Computed values

r²SCAN gives a Ga atom (with a share of the trapped electrons; neighbours O at 1.96, 2.04, 2.07 and 2.17 Å; nearest metal Ga at 2.87 Å; 1.81 Å from the defect) at an O vacancy holding one H (charge -1; as H on metal; the missing O was bonded to 1 In and 2 Ga; nearest metals In at 1.8 Å, Ga at 1.8 Å, Ga at 2.4 Å, Ga at 3.2 Å and Ga at 3.3 Å) in amorphous oxide with a metal composition of In:Ga:Zn = 1:4:1 (remark: such values missed their lab check; a learned potential made the glass; metals trap two of the electrons, and in HSE06 such forms are almost never as stable as charge +1) a ⁷¹Ga NMR quadrupolar coupling parameter C_Q of -8.0 MHz and an EFG tensor asymmetry of 0.58. HSE06 on r2SCAN geometries gives β-Ga2O3 (C2/m) with Bi on 4.17% of the Ga sites (1.6×10²¹ cm⁻³) (periodic array of neutral dopants, site beside 6 O, at the undoped r2SCAN lattice, site symmetry m, no spin-orbit coupling) (remark: not checked against measurements) a calculated host bandgap before doping of 4.149 eV and a calculated E_LUMO − E_HOMO of the doped cell over the sampled k-points of 2.817 eV. r2SCAN ΔSCF on r2SCAN+rVV10 geometries predicts that a C atom (bonded to 3 H and C) of intact adsorbed EtOH on clean (11-20) surface of the 4H polytype of SiC (adsorption density 0.93 nm⁻²) (remark: at best metastable, as a reacted form is lower) has a C 1s core ionization energy (relative to the vacuum level of the surface with no adsorbate, calibrated using one experimental peak) of 290.94 eV, a C 1s binding energy shift relative to the substrate peak of 3.13 eV, an initial-state contribution to the C 1s core-level shift relative to the substrate peak of 0.93 eV and a C 1s XPS shift due to final-state effects, measured from the substrate's own peak of 2.20 eV. r2SCAN on r2SCAN+rVV10 geometries predicts that a C atom (bonded to H, N and C; one of 2 alike) of intact adsorbed pyridine on anatase TiO2(101) fluorinated to 5.2 terminal and 5.2 bridging F per nm² (adsorption density 0.86 nm⁻²) has an initial-state Bader charge of C (no core hole) of 0.54 e, a Bader charge on C in the core-hole state, including the charge of the hole of -0.68 e and a number of electrons gained by the adsorbate on core-hole formation from Bader analysis, which overestimates the charge transfer of 0.16.